Calculated properties

formula, case, method, remark, result
amorphous In-Ga-Zn-O (In:Ga:Zn = 5:1:6), "Ga atom (with a share of the trapped electrons; neighbours O at 1.91, 1.93 and 1.98 Å; nearest metal Zn at 2.42 Å; 1.71 Å from the defect) at an O vacancy with one H 2.0 Å away (charge -1; as H on metal; the missing O was bonded to 1 In, 1 Ga and 1 Zn; the metals nearest to the vacant site are Zn at 1.6 Å, Ga at 1.7 Å, In at 2.3 Å, Zn at 3.4 Å and In at 3.4 Å)", r²SCAN ΔSCF, "not checked against measurements; a learned potential made the glass; it may ionize in a larger cell; metals trap two of the electrons, and in HSE06 such forms are almost never as stable as charge +1; without the cell's charged background, about 0.2 eV higher per unit of positive charge", XPS chemical shift ΔEb of the Ga 2p level relative to its mean in the defect-free film -0.86 eV
"SiCl4(ads) → SiCl3(ads) + Cl(ads) on Mo3Si(110) (Si termination, C precoverage 8.9 nm⁻²)", 1.35 nm² cell, optB88-vdW//rev-vdW-DF2, the same calculation in rev-vdW-DF2 missed its lab check on clean surfaces' barriers; the surface itself rearranges; an adsorbed state may be short-lived; may include a further rebuilding of the surface; a lower path may have been missed, reverse activation barrier from the separately adsorbed products 1.76 eV
aqueous-phase [Sb(H2PO4)2(OH)(H2O)], "seesaw, singlet, ligand bound by 2 phosphoryl O, protonated at phosphoryl O ×4; ligand, in any protonation state: phosphate", ωB97M-V/SMD//B3LYP-D4 with no outer waters, -, lowest Wiberg bond order from antimony to the ligand's P-bound O 0.51; greatest Sb–phosphoryl O bond order (Wiberg) to the ligand 0.55; Sb–OH Wiberg bond index 0.70; WBI(Sb–OH₂) 0.21
short-circuited capacitor of (100)-oriented tetragonal HfO2 (space group P42/nmc) with (110)-oriented rhodium electrodes, "8 cation planes thick, clamped to the polar phase's lattice, pseudocubic indices, fourfold axis in the plane along the polar phase's long axis, fcc Rh strained to fit the film, abrupt single-domain model", PBEsol with a finer k-mesh on r²SCAN+rVV10 geometries, the same calculation in HSE06 missed its lab check, electron injection barrier (average of top and bottom contacts) 1.93 eV; mean Schottky barrier for holes at the two interfaces 2.65 eV
ZB indium phosphide, "Sb-for-In substitution, net spin 0 μB at charge +2 and 1 μB at charge +1", DD-r²SCAN + one-dimensional multiphonon theory with HSE06 coupling, "other routes probably dominate; depends on where the coupling is taken; such values missed their lab check badly, and real capture can be far faster", "hole trapping cross-section at room temperature, direct multiphonon mechanism, trap charge +1 before capture 1.8e-21 cm²"
outward P diffusion at ZrSi2(021) (Si-terminated), "axes c < a < b, 1.6 P atoms/nm², from its most stable site up to 2.58 Å deep to that on the surface", BEEF-vdW on rescaled rev-vdW-DF2 geometries, "not checked against measurements; a whole plane shifted sideways, so it may depend on the slab's size; metastable, as a structure with a displaced host atom lies over 1 eV lower; the saddle leads to a state with a displaced host atom; not the effective barrier, as the route passes a lower minimum that would trap the atom", "saddle-point energy relative to the initial site, ZPE not included 0.39 eV"
amorphous In-Ga-Zn-O (In:Ga:Zn = 1:1:4), "Ga atom (bonded to 4 O; 3.62 Å from the defect) at an O vacancy (charge 0; the missing O was bonded to 1 In and 3 Zn; nearest metals Zn at 1.5 Å, Zn at 1.6 Å, Zn at 1.6 Å, In at 2.4 Å and Zn at 3.6 Å)", r²SCAN, not checked against measurements; a learned potential made the glass; with the core hole its sign may differ, initial-state chemical shift of the Ga 1s binding energy from its mean in the defect-free film -0.16 eV; defect-induced initial-state shift in the Ga 1s binding energy of the same atom -0.03 eV
ferroelectric orthorhombic (Pca2_1) Hf0.5Zr0.5O2 with 1.56% uncompensated oxygen vacancies (per O site), "(001) film at 0% biaxial strain, one quasi-random Hf16Zr16O63 cell, uniform polarization reversal with oxygen crossing the cation planes, through Pbcm", GGA-PBEsol, not checked against measurements, "energy barrier for polarization reversal 143.0 meV per formula unit; ΔE(reversed − initial), same dopant site occupancy -0.1 meV per formula unit; ferroelectric polarization Ps along c, half of the total reversal 2P_s 66.1 μC cm⁻²"
fragmentation of adsorbed SiH3CH3 into adsorbed SiH2CH3 and one hydrogen adatom on the Si-terminated (111) face of C54 TiSi2 precovered with bromine at an areal density of 8.8 atoms/nm², 1.36 nm² cell, RPBE//rev-vdW-DF2, "the surface itself rearranges; an adsorbed state may be short-lived; the layer has a lower arrangement that the search missed; the search may have missed a lower arrangement of the layer; may include a further rebuilding of the surface; the layer is metastable; the reactant is unbound in this method, so this means little", "forward barrier Ea,fwd, referenced to the adsorbed reactant 1.69 eV"
Bi solute at the fcc Cu Σ5 (001) twist grain boundary, one solute atom per 0.64 nm², r²SCAN, not checked against measurements, E(solute at its most stable site on either fracture surface) − E(solute on a substitutional site in bulk Cu) -2.92 eV
clean β-Si3N4(0001) surface, "band of the C-H stretch of CH3 bonded to Si (the higher in wavenumber of 2 such; one mode per cell) at the reacting site after the step SiMe3(NMe2) → SiMe3* + NMe2*, 1.5 nm² cell", rev-vdW-DF2, such values missed their lab check in r2SCAN+rVV10; the product may have lower forms, wave number (harmonic) 3037 cm-1
diffusion of Pd along the Cu(111)–β-Si3N4(0001) coincidence boundary, "matched at 9:1 surface cells, rotated by 0°, Si3N4 strained by -0.3% and -0.3%", r²SCAN, this method missed its lab check; an idealized interface, "relative energy of substitutional Pd, referenced to the most stable Pd state there 0.00 eV; energy of the Pd_Cu–V_Cu pair relative to the most stable Pd state there 0.72 eV; ΔE_int for Pd (interstitial or interstitialcy, relative to the most stable Pd state there) 0.46 eV"